First-principles data

formula; space group; case; method; remark; result
amorphous SiO₂ with a surface OH density of 4.1 nm⁻²; -; "band of the Si-O stretch of OH bonded to Si (mixed with the bend of OH bonded to Si; the highest in wavenumber of 3 such; one mode per cell) at the reacting site after the step O-SiHCl2* + H2O → O-SiHCl(OH)* + HCl (earlier: SiHCl3 binds at O-H and loses Cl as HCl), cell area 1.5 nm²"; r2SCAN+rVV10; "one small patch, and a learned potential made the glass; the product may have lower forms"; "mean length of the stretching bonds 1.611 Å; Cartesian force constant between the bond's two atoms (along the bond) 29.1 eV/Å²; share of the named motion in the band 57 %"
Si (elemental silicon); -; (Bi_Si + Nᵢ) complex, net spin moment: 0 μB for charge +2, 1 μB for charge +1; HISS; "other motions may carry the capture; such barriers missed their lab check, and real ones can be far lower"; Marcus capture barrier (electron capture at charge +2) 1.46 eV
water attack on cluster-modeled HfO₂ (HfF₃-OHf(OH)₃) with Hf-O bond rupture in aqueous solution; -; hydrolysis in pure water, 3 additional explicit water molecules; ωB97M-V/SMD//B3LYP-D4; "this method missed its lab check; the metal has fewer neighbors than in many solids, so may react far more easily than its film; the metal may hold too few waters; ωB97M-V's barriers on metals are below measured ones; forms with a further bridge, which can be much lower, were left out"; "gas-phase electronic part of the Gibbs energy barrier at 25 °C 74.3 kJ/mol; continuum solvation part of the Gibbs energy barrier at 25 °C -8.5 kJ/mol; zero-point part of the Gibbs energy barrier at 25 °C -1.8 kJ/mol; thermal enthalpy part of the Gibbs energy barrier at 25 °C -0.4 kJ/mol; entropic (-TΔS) part of the Gibbs energy barrier at 25 °C 0.1 kJ/mol"
bare α-Al2O3(0001); -; ordered monolayer of the carboxylic acid C7H5F9O2 (R-COOH → RCOO* + H*, R = 1H,1H,2H,2H-perfluorohexyl, H* on a surface anion), 2.56 molecules per nm², 1 per cell; optB88-vdW on rev-vdW-DF2 geometries; "this kind of calculation missed its lab check; such changes were mostly too negative; includes a rearrangement of the surface"; change in work function on coating (the step in the vacuum level, with no band bending) -0.64 eV
HfZrO₄ (hafnium zirconate); Pc; (Mg_Hf + Ta_Hf) complex, ordered alloy, ground-state structure in each charge state; DFT (r2SCAN); not checked against measurements; "relaxation volume (charge -2, Fermi level at the valence band top) 0.9 Å³; relaxation volume (charge -2, Fermi level at the conduction band bottom) -3.2 Å³"
gaseous SnCpCl3; -; name: trichloro(cyclopentadienyl)tin; binary-encounter-Bethe (BEB) theory on G0W0 levels//ωB97X-D3(BJ); not checked against measurements; "electron-impact ionization rate coefficient (Maxwellian electrons, kT = 2 eV) 6e-16 m³/s; electron-impact ionization rate coefficient (Maxwellian electrons, kT = 3 eV) 5.2e-15 m³/s; electron-impact ionization rate coefficient (Maxwellian electrons, kT = 5 eV) 3.5e-14 m³/s; electron-impact ionization rate coefficient (Maxwellian electrons, kT = 10 eV) 1.8e-13 m³/s"
SiO2 on relaxed Si0.25Ge0.75(001); -; "Ge atom (bonded to 2 Si at 2.42 to 2.48 Å and 1 Ge at 2.51 Å; 0.0 Å from the defect's centre; 0.9 Å into the Si0.25Ge0.75 from the interface) at a Ge dangling bond (backed by two Si and one Ge) (charge -1; 0.9 Å into the Si0.25Ge0.75 from the interface) in a stack"; HSE06 ΔSCF; "atoms' shifts narrowly missed their lab check; one small model of the interface; the alloy is an ordered stand-in"; core-level Ge 2p binding-energy shift (relative to the mean line inside the Si0.25Ge0.75 without the defect) -1.44 eV
cubic indium sesquioxide; -; (N_O + V_In) complex, charge 0, spin 1, on the In site with 6 O at a mean 2.19 Å, about C1 symmetry, nucleus: In with 5 O at 2.13 to 2.17 Å and 1 N at 2.50 Å, 2.5 Å from the atom with the most spin; hybrid DFT (HSE06); the isotropic part lacks core polarization; "principal ¹¹⁵In hyperfine value (smallest in size) 61.5 MHz; principal ¹¹⁵In hyperfine value (middle in size) 62.9 MHz; principal ¹¹⁵In hyperfine value (largest in size) 91.3 MHz"
a-InGaZnO (In:Ga:Zn = 5:1:6); -; "O atom (bonded to 1 In and 3 Zn; 2.96 Å from the defect) at an O vacancy (charge 0; the missing O was bonded to 2 In and 2 Zn; nearest metals In at 1.6 Å, In at 1.9 Å, Zn at 2.3 Å, Zn at 2.7 Å and Zn at 2.9 Å)"; DFT (r2SCAN); "such values missed their lab check; a learned potential made the glass"; "quadrupole coupling C_Q of ¹⁷O -1.75 MHz; field-gradient asymmetry η 0.68"
baddeleyite (zirconium oxide); -; point defect Pt_Zr, net spin moment: 1 μB for charge +1, 0 μB for charge 0; DD-r2SCAN; such values missed their lab check; "relaxation energy (charge +1, from the geometry of charge 0) 0.93 eV; Huang Rhys factor (charge +1, from the geometry of charge 0) 23; effective phonon energy (charge +1, along the +1/0 configuration coordinate) 34 meV; relaxation energy (charge 0, from the geometry of charge +1) 1.05 eV; Huang Rhys factor (charge 0, from the geometry of charge +1) 24; effective phonon energy (charge 0, along the +1/0 configuration coordinate) 38 meV"
β-gallia; C2/m; (Zn_Ga + Liᵢ) complex, charge +2, spin 1, on the Ga site with 4 O at a mean 1.84 Å, about Cs symmetry, nucleus: Ga with 6 O at 1.92 to 2.06 Å, 2.02 Å from the atom with the most spin, mean of 2 alike; PBEsol on HSE06 geometries; the isotropic part lacks core polarization; "isotropic ⁶⁹Ga hyperfine coupling a -27.9 MHz; axial ⁶⁹Ga hyperfine coupling b (A∥ = a + 2b) 0.20 MHz"
a-InGaZnO (In:Ga:Zn = 4:1:1); -; "O atom (bonded to 3 In; 2.54 Å from the defect) at an O vacancy with one H 2.5 Å away (charge -1; as H on metal; the missing O was bonded to 4 In; the metals nearest to the vacant site are In at 1.9 Å, In at 2.0 Å, In at 2.0 Å, In at 2.4 Å and In at 3.7 Å)"; HSE06 on r2SCAN geometries; "such values missed their lab check; a learned potential made the glass; the structure isn't a minimum in HSE06; it may ionize in a larger cell; metals trap two of the electrons, and in HSE06 such forms are almost never as stable as charge +1; includes a lasting rearrangement of the glass"; quadrupole coupling C_Q of ¹⁷O 5.92 MHz
Rh (metallic rhodium); Fm3̄m; Cl adatom on the (111) surface, non-reconstructed (332) vicinal, 12.3 Å terraces separated by close-packed type-B steps with triangular microfacets, Cl at the step in 2-fold coordination with edge Rh, Cl–Cl spacing 8.0 Å along the step; RPBE on rescaled PBEsol geometries; not checked against measurements; energy relative to its best terrace site -0.31 eV
baddeleyite-type hafnium dioxide; -; (Mg_Hf + Sc_Hf) complex, most favourable atomic arrangement for each defect charge; hybrid DFT (HSE06); not checked against measurements; "change in formation energy at a hydrostatic volume change of -1.5% (charge -1, Fermi level at the valence band top) 8 meV; change in formation energy at a hydrostatic volume change of +1.5% (charge -1, Fermi level at the valence band top) 25 meV; change in formation energy at -2% biaxial strain in the (001) plane (charge -1, Fermi level at the valence band top) 20 meV; change in formation energy at +2% biaxial strain in the (001) plane (charge -1, Fermi level at the valence band top) -64 meV; change in formation energy at -1% strain under uniaxial stress along [100] (charge -1, Fermi level at the valence band top) 64 meV; change in formation energy at +1% strain under uniaxial stress along [100] (charge -1, Fermi level at the valence band top) -61 meV"
adsorbed CF₂C(O)O on Ir(111) with preadsorbed O at 5.8 atoms/nm²; -; surface cell area 1.03 nm²; rev-vdW-DF2; -; "shortest bond from adsorbate O to surface Ir 2.12 Å; shortest bond from adsorbate C to surface Ir 2.13 Å; longest O-C bond length within the adsorbate 1.29 Å; C-C bond length within the adsorbate 1.52 Å; C-F bond length within the adsorbate 1.36 Å"
underdense amorphous InGaZnO₄ of density 5.53 g/cm³; -; "O atom (bonded to 1 Ga and 3 Zn; 2.66 Å from the defect) at interstitial H (charge +1; as a hydroxyl; nearest metals Ga at 2.3 Å, Zn at 2.4 Å, Zn at 2.5 Å, Zn at 2.5 Å and Ga at 2.9 Å)"; HSE06 on r2SCAN geometries; "such values missed their lab check; a learned potential made the glass"; quadrupole coupling C_Q of ¹⁷O 3.51 MHz
a-InGaZnO (In:Ga:Zn = 2:3:1); -; "Zn atom (bonded to 4 O; 3.83 Å from the defect) at an O vacancy holding one H (charge +1; as H on metal; the missing O was bonded to 1 In and 2 Ga; nearest metals Ga at 1.8 Å, In at 1.9 Å, Ga at 2.8 Å, Ga at 3.3 Å and Ga at 3.4 Å)"; DFT (r2SCAN); "not checked against measurements; a learned potential made the glass; without the cell's charged background, about 0.2 eV higher per unit of positive charge; with the core hole its sign may differ"; "initial-state Zn 1s binding-energy shift (relative to its element's mean in the defect-free film) -0.13 eV; initial-state Zn 1s binding-energy shift (relative to the same atom without the defect) -0.06 eV"
the reaction Al(C2H5)3Cl* + TiCpCl2* → Ti(C2H5)CpCl2* + Al(C2H5)2Cl* on Al-terminated Al3Ti(110); -; -; optB88-vdW//rev-vdW-DF2; "the same calculation in rev-vdW-DF2 missed its lab check; only an estimate, as no saddle converged"; activation barrier from the separately adsorbed reactants 1.57 eV
gaseous NbCl5(OMe2); -; name: pentachloro(dimethyl ether)niobium; binary-encounter-Bethe (BEB) theory on Hartree-Fock orbitals with an ωB97M-V threshold; not checked against measurements; "total electron-impact ionization cross section at 12 eV 0.187 Å²; total electron-impact ionization cross section at 15 eV 2.32 Å²; total electron-impact ionization cross section at 20 eV 8.18 Å²; total electron-impact ionization cross section at 30 eV 16.6 Å²; total electron-impact ionization cross section at 50 eV 23.7 Å²; total electron-impact ionization cross section at 70 eV 25.3 Å²"
a-In-Zn-O (cation ratio In:Zn = 1:3); -; "O atom (bonded to 1 In and 3 Zn; 2.87 Å from the defect) at an O vacancy with one H 3.4 Å away (charge -1; as H on metal; the missing O was bonded to 3 In and 1 Zn; the metals nearest to the vacant site are In at 1.7 Å, Zn at 2.0 Å, Zn at 2.2 Å, Zn at 2.7 Å and Zn at 3.0 Å)"; HSE06 on r2SCAN geometries; "such values missed their lab check; a learned potential made the glass; it may ionize in a larger cell; metals trap two of the electrons, and in HSE06 such forms are almost never as stable as charge +1"; quadrupole coupling C_Q of ¹⁷O 0.75 MHz
4H-SiC; P63mc; Zn on Si's site, on the hexagonal site of Si, net spin 2 μB at charge 0 and 1 μB at charge -1, in a metastable form at charge 0 and -1; DD-r2SCAN; "the spin is unsure; the carrier changes its orbital on the way; from an extrapolated curve; such barriers missed their lab check, and real ones can be far lower"; classical capture barrier from the configuration-coordinate curves (hole capture at charge -1) 0.31 eV
H elimination from adsorbed cyclo[C(CH₃)(SiH₃)CHCHCHCH] to cyclo[C(CH₃)(SiH₂)CHCHCHCH]* and H* on the ZrSi₂(021) surface terminated by Si (axes c < a < b); -; -; r2SCAN+rVV10//rev-vdW-DF2; not checked against measurements; reaction energy (each species adsorbed separately) -1.04 eV
a-InGaZnO (In:Ga:Zn = 1:1:2); -; "H atom (neighbours Zn at 1.67 Å (which has 3 O), Zn at 1.87 Å (4 O), Zn at 2.01 Å (3 O); nearest O at 2.46 and 2.55 Å) at an O vacancy with one H 2.1 Å away (charge -1; as H on metal; the missing O was bonded to 1 Ga and 3 Zn; the metals nearest to the vacant site are Ga at 1.5 Å, Zn at 1.7 Å, Zn at 1.8 Å, Zn at 2.0 Å and Zn at 3.3 Å)"; HSE06 on r2SCAN geometries; "such values missed their lab check, which had only other elements; a learned potential made the glass; it may ionize in a larger cell; metals trap two of the electrons, and in HSE06 such forms are almost never as stable as charge +1"; "quadrupole coupling C_Q of ²H 0.032 MHz; field-gradient asymmetry η 0.74"
Ru; P63/mmc; B-C pair (interstitial B and interstitial C), 96-site supercell; RPBE on rescaled r2SCAN geometries; "not checked against measurements; may not be converged with the cell's size; only an order of magnitude, with no vibrational entropy"; "log10 of the equilibrium pairing constant (the pairs' concentration over the product of the lone atoms', all per host atom, in dilute solution at 100 °C) 1.0; log10 of the equilibrium pairing constant (the pairs' concentration over the product of the lone atoms', all per host atom, in dilute solution at 400 °C) 0.7"
a-InGaZnO (In:Ga:Zn = 10:1:1); -; "O atom (bonded to 3 In; to 4 In without the defect; 3.04 Å from the defect) at an O vacancy holding one H (charge +1; as H on metal; the missing O was bonded to 3 In and 1 Ga; nearest metals Ga at 1.9 Å, In at 2.3 Å, In at 2.5 Å, In at 2.8 Å and In at 3.5 Å)"; DFT (r2SCAN); "such values missed their lab check; a learned potential made the glass"; "quadrupole coupling C_Q of ¹⁷O 3.44 MHz; field-gradient asymmetry η 0.81"
Ge (germanium); -; (P_Ge + V_Ge) complex, most favourable atomic arrangement for each defect charge; DFT (r2SCAN); the spin is unsure; "transition level above valence band (-1/-2) 0.29 eV; pressure coefficient of the transition level's height above the valence band (-1/-2) -1 meV/GPa; pressure coefficient of the transition level's depth below the conduction band (-1/-2) 47 meV/GPa"
CoI₂ on the Co/Si-terminated (110) surface of CoSi₂; -; -; rev-vdW-DF2; -; "zero-point energy change on adsorption 0.02 eV; net Bader charge on the adsorbate -0.45 e; work function change on adsorption (one adsorbate per 1.21 nm²) -0.07 eV; highest harmonic wavenumber of the adsorbate 201 cm-1"
protonolysis reaction PtH₂F₄(g) + H₂(g) → PtH₃F₃(g) + HF(g); -; -; CCSD(T)//ωB97X-D3(BJ); "the same calculation in ωB97M-V missed its lab check on transition metals' reaction enthalpies; a species has a lower, rearranged form; strong spin-orbit coupling is left out"; reaction enthalpy at 298 K 241.6 kJ/mol
RuSi (ruthenium monosilicide); Pm3̄m; point defect Agᵢ; optB86b-vdW on r2SCAN geometries; "not checked against measurements; it pushes an atom of Si off its site"; solution energy (against bulk Ag) 7.62 eV
β-Si₃N₄(101̄0) with a mixed termination of 4.5 NH₂ nm⁻² and 4.5 NH nm⁻²; -; "etch step (*N)2SiF2 + HCl(g) → (*N)SiClF2 + *NH (HCl breaking the Si-N back bond; once the site has reacted with 1 HF), 1.32 nm² surface cell"; RPBE//r2SCAN+rVV10; "r2SCAN+rVV10 missed its lab check on barriers; a higher saddle may lie on the way; a proton is already shared or passed in the adsorbed state; the saddle covers only a later part of the step"; activation barrier (from the adsorbed state) 2.15 eV
IrAl intermetallic; Pm3̄m; (111) slab, Ir-terminated side of a relaxed Al/Ir-terminated slab, 15.5 Å thick, 1×1 surface cell, interlayer spacing 0.86 Å at the cut, Ir atom 1.56 Å beneath the outermost atom; DFT (r2SCAN); r2SCAN probably overstates the clean faces' magnetism; "outward displacement from the bulk site -0.05 Å; lateral displacement from the bulk site 0.00 Å; Bader charge -1.69 e; shortest Ir-Al distance 2.514 Å"
hexagonal boron nitride; -; point defect V_N, net spin moment: 1 μB for charge 0, 0 μB for charge -1; hybrid DFT (HSE06); such values missed their lab check; "relaxation energy (charge 0, from the geometry of charge -1) 0.77 eV; Huang Rhys factor (charge 0, from the geometry of charge -1) 17; effective phonon energy (charge 0, along the 0/-1 configuration coordinate) 40 meV; relaxation energy (charge -1, from the geometry of charge 0) 0.60 eV; Huang Rhys factor (charge -1, from the geometry of charge 0) 13; effective phonon energy (charge -1, along the 0/-1 configuration coordinate) 39 meV"